Calculated properties

Al$_{3}$Hf$_{4}$ in P6/mmm | rev-vdW-DF2 | phonon cutoff frequency ν$_{max}$, excluding LO–TO splitting: 411 1/cm | zero-point vibrational energy (ZPVE): 0.033 eV atom⁻¹ | S$_{vib}$ at 298 K per mole of formula units: 233.7 J/(mol K)
zinc oxide (ZnO), complex of Zn-site Cu and an O vacancy, charge +2, spin 1/2, about Cs symmetry, nucleus: Zn with 4 O at 1.94 to 2.02 Å, 2.89 Å from the atom with the most spin, mean of 2 alike | PBEsol on HSE06 geometries | quadrupole coupling constant of ⁶⁷Zn: 9.00 MHz | local spin population from Voronoi analysis: 0.002 electrons
acetylacetonate release AlH$_{2}$(acac)* → AlH$_{2}$* + acac* on molybdenum (110), acac: acetylacetonate | RPBE//rev-vdW-DF2 (remark: this method puts whole depositions too far uphill) | surface reaction energy ΔE, each adsorbate in its own cell: 0.00 eV
bixbyite indium oxide, complex of an O interstitial and an O interstitial, charge state 0 | r2SCAN meta-GGA (remark: such values missed their lab check) | initial-state O 1s BE shift vs. pristine bulk (one atom, 3.2 Å from defect center): -0.08 eV | initial-state O 1s core-level binding-energy shift relative to the perfect crystal (single atom 3.6 Å from the defect center, lower value of the 2 inequivalent sites at that distance): -0.03 eV | O 1s BE shift vs. defect-free bulk in the initial-state approximation (single atom 3.6 Å from the defect centre, higher-valued of 2 environments at this distance): 0.20 eV | initial-state O 1s core-level binding-energy shift relative to the perfect crystal (single atom 3.7 Å from the defect center, lower value of the 2 inequivalent sites at that distance): 0.01 eV | O 1s BE shift vs. defect-free bulk in the initial-state approximation (single atom 3.7 Å from the defect centre, higher-valued of 2 environments at this distance): 0.22 eV | initial-state O 1s core-level binding-energy shift relative to the perfect crystal (single atom 4.0 Å from the defect center, lower value of the 2 inequivalent sites at that distance): -0.11 eV
non-crystalline In–Ga–Zn oxide with [In]:[Ga]:[Zn] = 2:2:1, random O atom, defect-free | LAK with a full core hole on r2SCAN geometries (remark: such values missed their lab check; a learned potential made the glass) | O K-edge XAS onset energy averaged over 32 sites (at a cross section of 0.25 Mb, broadened by 1 eV, aligned to the experimental ZnO peak): 531.81 eV | photon energy at which the O K-edge absorption cross-section rises to 0.25 Mb (lowest of 32 sites, 1 eV broadening, calibrated on the experimental ZnO peak): 530.79 eV | maximum O K-edge absorption onset over 32 sites (cross-section threshold 0.25 Mb, 1 eV broadening, calibrated to the measured ZnO peak): 533.32 eV | 1σ(E$_{onset}$) for O K-edge absorption over 32 sites: 0.52 eV | ⟨E$_{onset}$⟩ of O K-edge XAS over the 7 sites bound to 2 In and 1 Ga (σ = 0.25 Mb, 1 eV smearing, energy scale set by the measured ZnO peak): 531.74 eV | ⟨E$_{onset}$⟩ of O K-edge XAS over the 3 sites bound to 3 In and 1 Zn (σ = 0.25 Mb, 1 eV smearing, energy scale set by the measured ZnO peak): 531.77 eV
niobium disilicide (NbSi$_{2}$) in P6$_{4}$22, (10$\bar{1}$1) surface, outer planes as cut: Si/NbSi/Nb/NbSi at depths of 0.0/0.5/1.1/1.7 Å | rev-vdW-DF2 (remark: not checked against measurements) | work function Φ: 4.66 eV [observed: NbSi2 (P6222): work function = 4.19 eV (298 K)]
Cu$_{2}$Lu in Imma, structure optimized with r2SCAN, axes chosen so that c > b > a | DFT (PBEsol) | ρ₀λ product along a (constant mean free path approximation): 8.49 ×10⁻¹⁶ Ω m² | ρ₀λ product along b (constant mean free path approximation): 15.3 ×10⁻¹⁶ Ω m² | resistivity–mean free path product for transport along c, constant-λ approximation: 15.4 ×10⁻¹⁶ Ω m² | ρλ product (constant mean free path, from the direction-averaged conductivity): 12.1 ×10⁻¹⁶ Ω m²
single Mo adatom on the Co(0001) surface alloy with 25 at.% Ti in the outermost layer | RPBE (remark: the same calculation in r2SCAN+rVV10 missed its lab check on metal adatoms; the added element's arrangement is assumed) | E$_{ads}$ (vs. isolated atom, negative = bound): -4.290 eV
surface step CH$_{2}$CHCHCH$_{2}$O* + O* → CH$_{2}$CHCHCHO* + OH* on the (211) face of iridium | r2SCAN+rVV10//rev-vdW-DF2 (remark: the same calculation in rev-vdW-DF2 missed its lab check) | reaction barrier referenced to the separately adsorbed reactants: 2.38 eV
rhodium aluminide (RhAl) in Pm$\bar{3}$m, freestanding 0.42-nm-thick (110)-oriented thin film, 2 ML, T = 300 K, I ∥ [1$\bar{1}$0] | RPBE on rescaled r2SCAN geometries (remark: not checked against measurements) | ballistic conductance per width G/W at -0.2 eV relative to the Fermi level: 4.90 G₀/nm | ballistic conductance per width G/W at -0.1 eV relative to the Fermi level: 5.24 G₀/nm | ballistic conductance per width G/W at +0.1 eV relative to the Fermi level: 6.02 G₀/nm | ballistic conductance per width G/W at +0.2 eV relative to the Fermi level: 6.74 G₀/nm
S at the coincidence-site interface formed by Cu(111) and 3C-SiC($\bar{1}$$\bar{1}$$\bar{1}$) with C termination, one solute per 0.72 nm² of interface, lattice-matched at 13:9 surface cells with a 13.9° twist, mismatch strain of -1.4% and -1.4% taken up by SiC | r2SCAN meta-GGA (remark: this method missed its lab check; an idealized interface, with no sites tried inside the SiC) | change in Griffith work of interfacial separation per solute atom (Rice-Wang, negative if embrittling), solute on the copper fracture surface: -1.17 eV | change in ideal work of separation per area, solute remaining on the Cu surface: -0.26 J/m²
amorphous Si$_{3}$N$_{4}$ with 4.3 NH$_{2}$ and 4.3 NH per 100 Å² of surface, reaction N-H* + WF6 → N-WF5* + HF, surface cell area 1.16 nm² | optB88-vdW//r2SCAN+rVV10 (remark: not checked against measurements; its edge-sharing tetrahedra may be unusually reactive; one patch of a glass that a learned potential made; the slab has a lower form) | energy of the adsorbed products relative to the separated reactants: -0.56 eV | ΔE$_{rxn}$ (separated reactants → separated products): -0.24 eV | desorption energy E$_{des}$ of the gas-phase product: 0.32 eV
indium arsenide (InAs) | HSE06 (partly with r2SCAN force constants) + Boltzmann transport (3- and 4-phonon and isotope scattering) (remark: only informally compared with measurements) | k$_{L}$ (T = 200 K): 45.8 W/m-K | k$_{L}$ (T = 300 K): 27.3 W/m-K | k$_{L}$ (T = 400 K): 19.0 W/m-K | k$_{L}$ (T = 600 K): 11.4 W/m-K [observed: thermal conductivity = 0.273 W/(cm K), or 27.3 W/(m K) (300 K, lattice part)]
complexation of aqueous [CrO$_{2}$F(OH)] by HF to form [CrO$_{2}$F$_{2}$] with loss of H$_{2}$O | ωB97M-V/C-PCM//B3LYP-D4 with no outer waters (remark: not checked against measurements, and ωB97M-V/SMD's mean absolute error on binding constants is 8.1 log units) | log K value for the reaction at 25 °C: -2.5
(0001) slab in vacuum with 3 cation layers cleaved from bulk wurtzite GaN (space group P6_3mc), bare, faces named by its polarization as cut | r2SCAN+rVV10 (remark: not checked against measurements; the film left that phase as it relaxed, and what it became depends on the search) | half the slab's total excess 2D stress along the 3.19 Å lattice vector (tensile positive): -5.81 N/m | excess stress per surface transverse to the 3.19 Å cell edge (positive values tensile): -5.81 N/m | magnitude of the excess stress σ$_{xy}$ per face (x along the 3.19 Å cell edge): 0.01 N/m
gaseous RuHF⁻, quartet, anion of: fluorohydridoruthenium | ωB97X-D3(BJ) | zero-point vibrational energy (ZPVE): 0.168 eV
amorphous HfO$_{2}$ with 6.7 OH per 100 Å² of surface, tricarbonyl(trimethylenemethane)ruthenium adsorbed on a full inhibitor layer of acetic acid (bound by AcOH + OH* → C2H3O2* + H2O; 6.7 per nm²), less one molecule per cell,, surface cell area 1.19 nm² | transition-state theory on HSE06-D3(BJ)//r2SCAN+rVV10 (remark: not checked against measurements; one patch of a glass that a learned potential made; with estimated vibrations) | log10 k$_{des}$ (k$_{des}$ in s⁻¹) for desorption of the intact molecule at 150 °C: 12.3
free pair of neutral strontium and bismuth atoms, collision: head-on, energy: CM frame, electronic state: lowest found | scalar-relativistic PBE0 (remark: not checked against measurements) | distance of closest approach r$_{0}$ at E = 300 eV: 0.997 Å | distance of closest approach r$_{0}$ at E = 1000 eV: 0.738 Å | distance of closest approach r$_{0}$ at E = 3000 eV: 0.534 Å
tantalum disilicide (TaSi$_{2}$) in P6$_{2}$22 | PBEsol on r2SCAN geometries | ΔH$_{f}$: -0.58 eV atom⁻¹ [observed: formation enthalpy = -115.9 kJ/mol (298 K)]
bare TiN(100), reaction Mo(MeCp)(CO)2(NO) → O* + C8H7MoNO2* (Mo(MeCp)(CO)2(NO) = dicarbonyl(methylcyclopentadienyl)(nitrosyl)molybdenum) at a full inhibitor layer of acetic acid (bound by AcOH → C2H3O2* + ½ H2; 5.6 per nm²), less one molecule per cell,, 1.78 nm² cell | rev-vdW-DF2//r2SCAN+rVV10 (remark: not checked against measurements) | energy of the transition state with respect to the separated reactants: -0.33 eV | change in transition-state energy due to the inhibitor (inhibited − uninhibited, most favorable site on each): 1.42 eV
Hf-doped Pd(111) (one substitutional Hf in the topmost layer) | BEEF-vdW on rescaled rev-vdW-DF2 geometries (remark: the same calculation in rev-vdW-DF2 missed its lab check on pure metals) | reaction energy ΔE for host + Hf(s) → Hf-substituted host + Pd(s): -3.36 eV | E$_{segr}$ from a like site at 4.5 Å depth to this site (negative if exothermic): 0.72 eV
polar dissociation of an isolated BCl(NH$_{2}$) molecule to BCl⁺ and NH$_{2}$⁻ by electron impact | PBE0-D3(BJ)//ωB97X-D3(BJ) (remark: not checked against measurements) | thermodynamic energy threshold E$_{thr}$ at 0 K: 13.48 eV
clean GaAs(110), surface As atom (bonded to 3 Ga, and to Mo of the adsorbate; 0.3 Å below the adsorbate-free surface's top heavy atom) beside intact adsorbed MoO2Cl2, coverage = 0.74/nm2 | PBEsol ΔSCF on r2SCAN+rVV10 geometries (remark: its lab check passed, but had no case like this; its calibration, in a metal, may not carry over) | E$_{B}$(As 3d5/2) (adsorbate-free surface E$_{vac}$ = 0, calibrated to one experimental line): 46.00 eV
aqueous [Ti(H2O)7]⁴⁺, capped trigonal prismatic, singlet | B3LYP-D4/C-PCM with no outer waters | length of the O–H bond to the most positive H atom: 0.976 Å | ZPE: 471.2 kJ/mol | co-ordination number of the titanium centre: 7